Calculated properties

compound  system  method  result
CCHCH(O)CCC/Mo(110) adsorption system  -  rev-vdW-DF2  net QTAIM charge on the adsorbate -3.10 e; work function change upon adsorption at one adsorbate per 1.12 nm² -0.25 eV; highest unscaled harmonic adsorbate frequency ω_max 3014 1/cm
iPrOH adsorbed on hydroxylated α-Al2O3(0001), with 15.3 bridging OH per nm²  adsorbed without dissociation, 0.73/nm²  r²SCAN+rVV10  net atoms-in-molecules (Bader) charge on the adsorbate -0.02 e; E_vac(after adsorption) − E_vac(before adsorption) 0.00 eV